Ti2Tc (I4/mmm) by GGA-PBEsol -> net magnetization 0.00 Bohr magnetons per atom
Ce2LuIr3Sb3 (I-4m2) by GGA-PBE -> net magnetization 0.00 Bohr magnetons per atom
BiLaRa2O6 (R3, No. 146) by r²SCAN -> net magnetization 0.00 Bohr magnetons per atom
Tl2VO3 (P21/m) by r2SCAN+U (remark: the magnetic order is undecided) -> net magnetization 0.17 Bohr magnetons per atom
MnBiO2Cl (Cm, No. 8) by r2SCAN+rVV10 -> net magnetization 0.00 Bohr magnetons per atom
sodium monosulfide (Na2S) (P-62m, No. 189) by r2SCAN+rVV10 -> net magnetization 0.00 Bohr magnetons per atom
Sn2MgF6 (Fdd2, No. 43) by GGA-PBE -> net magnetization 0.00 Bohr magnetons per atom
Mg3CaTe4 (I-42m, No. 121) by HSEsol -> net magnetization 0.00 Bohr magnetons per atom
Ba2La2Th2O9 (C2/m) by r²SCAN -> net magnetization 0.00 Bohr magnetons per atom
SrGeN2 (I-42d, No. 122) by GGA-PBE -> net magnetization 0.00 Bohr magnetons per atom
NbTaSi (Fmmm, No. 69) by r²SCAN -> net magnetization 0.00 Bohr magnetons per atom
FeBa3S5 (I4/mcm, No. 140) by r²SCAN -> net magnetization 0.44 Bohr magnetons per atom